First-principles data

Compound	Space group	System	Functional	Remark	Result
Ta$_{4}$Cr$_{7}$Mo	P2/m	widely separated impurity pair	HISS	-	density of states within about 0.4 eV of the Fermi energy 0.520 states/eV per atom
BaMn$_{2}$Bi$_{2}$	I4/mmm	(101) surface, 12.9 Å thick	HSEsol	not the ground state; doubtful	vacuum work function 4.2 eV
AlB2-type MnB2	P6/mmm	As substituting for Mn, 1 in 8	PBEsol+DMFT	not the ground state	largest long-lived d-shell local moment in the paramagnetic state 2.582 Bohr magnetons; maximum instantaneous local moment of a d shell 3.037 Bohr magnetons
Rb$_{2}$MgIBr$_{3}$	C2/m	-	PBEsol	-	mean atomic volume 37 Å^3/atom
Ga$_{5}$AlP$_{4}$As$_{2}$	Pm	Pb$_\text{Ga}$ defect (site 3 of 5), dopant: Pb, 20%	r2SCAN	-	length of lattice vector a 6.866 Å; length of lattice vector b 3.983 Å; length of lattice vector c 9.945 Å; avg. dopant–NN distance (4 neighbors) 2.698 Å; relative change in mean atomic volume 7.415 %
Ti$_{6}$Al$_{2}$P	P-62m	P$_\text{Al}^{0}$ defect, 54-site supercell	HSE06	-	density of states within about 0.4 eV of the Fermi energy 0.527 states/eV per atom
Rh$_{3}$Sn$_{4}$	R-3m	-	r2SCAN	-	length of lattice vector a 4.108 Å; length of lattice vector c 28.84 Å; theoretical density 9.258 g cm⁻³; average nearest-neighbor distance 2.657 Å; shortest interatomic contact 2.615 Å
Ta$_{5}$Mo$_{4}$Fe	P4/mmm	V$_\text{Ta}^{0}$ defect (site 1 of 3), 40-site supercell	SOGGA11	-	density of states within about 0.4 eV of the Fermi energy 0.776 states/eV per atom; spin polarisation in the vicinity of the Fermi level 6.15 %; highest spin magnetic moment among all atomic sites 0.737 Bohr magnetons